| formula | symmetry | system | functional | remark | surface energy [J m⁻²] |
|---|---|---|---|---|---|
| Hf3Se | Cmcm | (010) surface, 10.2 Å film | HSE06 | doubtful: it includes the strain energy of another functional's geometry | 2.08 |
| Ti2Fe | I4/mmm | (110) surface, 10.4 Å film | HSE12 | doubtful: it includes the strain energy of another functional's geometry | 2.44 |
| Al3 Cu7 | No. 12 | (100)-oriented surface, 19.2-Å-thick slab | LDA | doubtful: it includes the strain energy of another functional's geometry | 1.88 |
| V2Pt3Zn | P4/mmm | (110) surface, 7.7 Å film | MACE-MPA-0 (machine-learned potential) | - | 2.04 |
| Ag2 Cu1 Sb1 Te4 | No. 121 | (100)-oriented surface, 15.5-Å-thick slab | r²SCAN | - | 0.38 |
| Ni1 Pt1 W1 | No. 107 | (100)-oriented surface, 6.8-Å-thick slab | vdW-DF-cx | doubtful: it includes the strain energy of another functional's geometry | 3.34 |
| TaNi4Ga | C2/m | (100) surface, 6.4 Å film | r²SCAN | - | 1.97 |
| Cu2 S3 Sn1 | No. 43 | (010)-oriented surface, 11.4-Å-thick slab | PET-OMat-S (machine-learned potential) | - | 0.39 |
| Pt2GeSi2 | P21/m | (010) surface, 3.6 Å film | r²SCAN | doubtful: it includes the strain energy of another functional's geometry | 1.05 |
| Cs2 H4 Pd1 | No. 136 | (100)-oriented surface, 12.2-Å-thick slab | HSE06 | - | 0.16 |
| Na3 S4 Ta1 | No. 121 | (100)-oriented surface, 12.3-Å-thick slab | r²SCAN | - | 0.40 |
| Al2 N1 P1 | No. 8 | (010)-oriented surface, 3.5-Å-thick slab | HSE06 | - | 0.72 |